Computed values

Within r2SCAN, InPd2Ca8 (C2/m) (remark: elastically unstable) is found to have a second-order elastic constant C46 of -0.1 GPa.
Within r2SCAN+rVV10, Ta3MnSe8 (Imm2) is found to have an absolute local spin moment on Mn including SOC of 2.91 μ_B and a net spin magnetic moment including spin–orbit interaction of 1.27 μB per formula unit.
Within r2SCAN, In4Mg7Ca3 (C2/m) is found to have a bare conduction-electron plasma energy Ep of 3.66 eV, a minimum principal-axis bare plasma energy ħω_p,min of 3.24 eV, a lowest-energy plasmon of 11.04 eV, a LSPR quality factor −ε′/ε″ (λ = 633 nm) of 0.46, a total solar absorptance of an opaque surface of 33 % and a visible light transmittance of a 10 nm film of 23 %.
Within r2SCAN, CuMgSc4 (P4/mmm) is found to have an average Bader charge of Mg of -0.72 e and an average Bader charge of Cu of -1.77 e.